1. NbS2ICl [P-1]: derived from perturbation theory for the dielectric response (r²SCAN) nγ − nβ 0.222